Computed values

compound	symmetry	theory	result
Tl2ZnI4	P21	HSE06	calculated lowest direct bandgap 3.74 eV; calculated band gap including spin-orbit coupling 3.10 eV
ZrPtSn	F-43m	r2SCAN+rVV10	ρ 10.47 g/cm3; energy relative to the most stable decomposition products -252 meV atom⁻¹; cohesive energy 6.34 eV/atom
Ba4Ag3	I-43d	PBEsol, Reuss's bound at 300 K	PBEsol Reuss bulk modulus K_R at 300 K 18.7 GPa
NaLuHg2O4	P2/m	r²SCAN	net magnetic moment μ 0.0 Bohr magnetons per atom
Ra2CaBr6	P-62m	r2SCAN+rVV10	ε_s 10
NaLaGeSe4	Ama2	r2SCAN with spin-orbit coupling	r²SCAN spin-splitting energy ΔE at the VBM 6 meV; r2SCAN Rashba coefficient α_R at the valence band maximum 0.15 eV Å; uniaxial share of the spin texture around the valence band maximum, calculated with r2SCAN 100 %; r2SCAN overall share of valence-band-edge spins along a single axis 100 %; r²SCAN spin-splitting energy ΔE at the CBM 0.000 meV
Na2RuONCl5	Pmn21	r2SCAN+rVV10	pressure coefficient of the mean refractive index 39.76 10⁻³ per GPa; maximum acousto-optic figure of merit M_2 for longitudinal waves 40.99 10⁻¹⁵ s³/kg; maximum Brillouin figure of merit n⁷p²/(ρv) 700.7 10⁻⁹ m² s/kg
RbAlF4	P4/mmm	r²SCAN	ρ 3.71 g/cm3; energy relative to the most stable decomposition products -16 meV atom⁻¹
Ba2SeCl2	I4/mmm	r2SCAN+rVV10	wavenumber of the softest optical phonon 45 cm⁻¹; maximum phonon frequency ω_max 212 cm⁻¹
Y8C3I9	C2/m	LDA	cell volume per atom 27 Å³/atom
Cs2AuH	P4/mmm	r²SCAN	ρ 5.73 g/cm3; energy relative to the most stable decomposition products 28 meV atom⁻¹; cohesive energy 2.07 eV/atom
UV2O8	Pban	derived from perturbation theory for the dielectric response (r2SCAN)	largest principal component of the Born dynamical charge on vanadium 8.06 e; greatest of the three principal refractive indices 2.71
PdPS	P2/c	r2SCAN+rVV10	cell volume per atom 19 Å³/atom
L12 Pt3Zn	-	linear response in r2SCAN	total EPC strength 0.55
Cs3Sn2I2Cl5	I4/mmm	r2SCAN+rVV10	E_f -1.6 eV/atom
NaBeH3	R-3c	HSE06	E_f -0.1 eV/atom